Computed values

formula  space group  case  theory  remark  ω_max(Γ) [cm^-1]
Mg-Sn-Bi compound MgSnBi₂  I4̄2d  -  DFT (PBEsol)  without LO-TO splitting  229
Mg3BN3  P4/mmm  -  hybrid DFT (HSE06)  without LO-TO splitting  1795
Cu₂BrI  P4₂cm  -  PBEsol+D3(BJ)  without LO-TO splitting  318
Li₂SiSSe₂  Cmc2₁  keeping the Li₂GeSSe₂ lattice  hybrid DFT (HSE06)  without LO-TO splitting  480
L12 Pt₃Cr  -  -  DFT (LDA)  without LO-TO splitting  209
Y-Ag-Sn compound Y₂AgSn  P4/mmm  -  DFT (PBEsol)  without LO-TO splitting  186
NiAs-type CuSn  -  -  optB88-vdW  without LO-TO splitting  199
Ga₃InP₂As₂  Amm2  -  DFT (PBEsol)  without LO-TO splitting  343
Ni-Cu-Al compound NiCu₃Al₄  P4/mmm  -  SOGGA  without LO-TO splitting  364
Ta-Mo compound TaMo₄  I4/m  +1.2% biaxial strain parallel to (001)  hybrid DFT (HSE06)  without LO-TO splitting  263
K2NiF4-type Ca₂SiO₄  I4/mmm  strained +4.5% in shear between [001] and [100]  rev-vdW-DF2  without LO-TO splitting  736
CdGe2I6  C2/m  -  r2SCAN+rVV10  without LO-TO splitting  169
Ga₂InP₂Sb  Imm2  -  DFT (PBEsol)  doubtful: differences from other cells or methods may come from unequal k-meshes, smearings or other settings; without LO-TO splitting  328
VTa₂CN₂  Cm  -  PET-MAD-S 1.6 (machine-learned potential)  without LO-TO splitting  651
Ge₅Si₃  Pm  -  DFT (r2SCAN)  without LO-TO splitting  411
AlIn₃As₃Sb  Pmm2  -  DFT (PBEsol)  without LO-TO splitting  331